DFT results

Compound & Space group & System & Theory & Remark & Result & lab value \\
\hline
GaAg$_2$BO$_4$ & I$\bar{4}$ & (001)-plane biaxial strain: -0.75% & r2SCAN & - & strain energy 0.499 meV/atom; mean in-plane stress σ$_∥$ (positive = tensile) -0.955 GPa & - \\
Ru2IrAg & Pmmm & - & PBEsol & - & electronic density of states near the Fermi level (within about 0.2 eV) 1.127 states/eV per atom; average Fermi velocity 3.518 10⁵ m/s; G$_H$ 133.4 GPa; E$_{VRH}$ 338.8 GPa; VRH Poisson's ratio 0.270; longitudinal wave velocity of the polycrystalline aggregate 5.389 km/s & - \\
ordered Cd$_{0.5}$Hg$_{0.25}$Zn$_{0.25}$Se & Cm & under biaxial strain of +1.6% in the (001) plane, other dimensions fixed & B3PW91 & - & theoretical E$_{gap}$ 1.3 eV & - \\
MgCaBa & I4mm & (110)-plane biaxial strain: +2% & r2SCAN & - & electronic density of states near the Fermi level (within about 0.2 eV) 1.072 states/eV per atom; average Fermi velocity 3.327 10⁵ m/s; strain energy 4.098 meV/atom; mean in-plane stress σ$_∥$ (positive = tensile) 0.723 GPa & - \\
ordered Sn$_{0.4375}$Si$_{0.5625}$ & R3m & - & r2SCAN & without LO-TO splitting & highest Γ-point phonon frequency 463 cm-1 & - \\
NaK$_2$OI & P4/mmm & - & HSE06 & - & lattice constant a 5.457 angstrom; lattice parameter c 4.588 angstrom; calculated density 2.966 g/cm^3; nearest-neighbor distance averaged over all atoms 2.722 angstrom & - \\
Pb$_4$AgNi & P4/mmm & - & PBEsol & - & frequency of the lowest Γ-point optical mode (negative values denote imaginary frequencies) 26.89 cm-1 & - \\
ordered In$_{0.25}$Ga$_{0.75}$N & Pm & - & r2SCAN & - & V/N 12 Å^3/atom & - \\
2H-CuGaO2 & P63/mmc & - & r²SCAN+D3(BJ) & - & theoretical E$_{gap}$ 1.2 eV & CuGaO2 (delafossite): optical gap 3.6 eV (direct absorption edge) \\
ZrTi2Si6 & C222 & - & HSE06 & - & theoretical E$_{gap}$ 0.0 eV & - \\
Sn$_2$CuSb & R3m & constrained to the AuSn$_2$Sb lattice & HSE06 & - & theoretical E$_{gap}$ 0.0 eV & - \\
BiZrZn & P4/nmm & - & PET-OMAD-S (machine-learned potential) & - & highest Γ-point phonon frequency of the simulation cell 218.2 cm-1 & - \\
Ag$_6$AsPS$_8$ & Pm & under uniaxial strain of -1.6% in the [100] direction & HSE06 & - & theoretical E$_{gap}$ 1.8 eV & - \\
Rb2InBiI6 & R3 & at 1 GPa & HSE06 & - & V/N 46 Å^3/atom & - \\
NiTa & P4/mmm & constrained to the TaPt lattice & EAM (force field) & doubtful: it relaxed to a cell whose proportions differ from the given one's by over 8%; without LO-TO splitting & highest Γ-point phonon frequency 114 cm-1 & - \\
Sn$_3$C & R$\bar{3}$m & - & PBEsol & - & intrinsic resistivity at 300 K 24 μΩ-cm & - \\
CrMo$_2$NbO$_6$ & R3 & - & PBEsol+DMFT & - & largest screened d-shell local moment in the paramagnetic phase 2.650 μB; max. d-shell μ$_{inst}$ 2.874 μB & - \\
scheelite-type WBaO$_4$ & - & (001)-plane biaxial strain: +2% & PET-OMat-S (machine-learned potential) & - & strain energy 4.065 meV/atom; mean in-plane stress σ$_∥$ (positive = tensile) 1.775 GPa & - \\
AuIn2 & Fm-3m & -0.75% uniaxial strain along [110] & CHGNet 0.3.0 (machine-learned potential) & without LO-TO splitting & highest Γ-point phonon frequency 69 cm-1 & - \\
Al$_5$Nb & P6$_3$22 & - & PBEsol+SOC & - & electronic density of states near the Fermi level (within about 0.4 eV) 0.573 states/eV per atom & - \\
ordered Ta$_{0.5}$Nb$_{0.5}$Cr$_2$C$_2$N & Imm2 & - & r²SCAN+rVV10 & - & theoretical E$_{gap}$ 0.0 eV & - \\
Ag$_2$InLi$_3$At$_6$ & P31m & - & PET-MAD-S 1.6 (machine-learned potential) & without LO-TO splitting & highest Γ-point phonon frequency 257 cm-1 & - \\
BeLiNaS$_2$ & Ima2 & - & r2SCAN & - & highest Γ-point phonon frequency of the simulation cell 606.2 cm-1 & - \\
BaSr3S4 & Cmmm & - & r²SCAN0 & - & theoretical E$_{gap}$ 4.2 eV & - \\